DFT results

Within r²SCAN, nickel-site iron (Fe(Ni)) in La₂NiRuO₆ (space group P2₁/c) (substitution level 1/4) is found to have a total spin magnetic moment of the cell of 18 Bohr magnetons and a maximum local spin moment of 3.870 Bohr magnetons.

Hafnium-site iridium (Ir(Hf)) in rock-salt hafnium carbide (space group Fm3̄m) (substitution level 1/16) was studied in r²SCAN, where its a equals 4.622 Å, its average nearest-neighbor distance at the 6-coordinate dopant site equals 2.315 Å and its volumetric strain based on volume per atom equals -1.235 %.

Within GGA-PBEsol, Ta6VMo5C2N6 (space group Cm) (far pair) is found to have an electronic density of states near the Fermi level (within about 0.4 eV) of 0.444 states/eV per atom.

Within N12, Zn₂In₂O₅(112̄0) (space group R3m) (film 6.9 angstroms in thickness) (remark: doubtful: it includes the strain energy of another functional's geometry) is found to have a surface energy γ of 0.82 J/m2.